Calculated properties

According to PBEsol ΔSCF on r²SCAN+rVV10 geometries, a surface Si atom (bonded to 3 N, and to C of the adsorbate; 0.2 Å below the adsorbate-free surface's top heavy atom; one of 2 alike) beside reacted AlMe2(OiPr) (split into Al (on N), 2 × CH3 (on Si) and C3H7O (on Si)) on β-Si3N4 (0001) surface without adsorbates (at a coverage of 0.67/nm²) (remark: its lab check passed, but had no case like this; the surface is metastable, as it has a lower form; other products may be lower) has a core-level Si 2p3/2 binding energy (from the vacuum level of the adsorbate-free surface, calibrated to one measured line) of 106.86 eV and a core-level Si 2p3/2 binding-energy shift (relative to the substrate's own line) of 0.14 eV.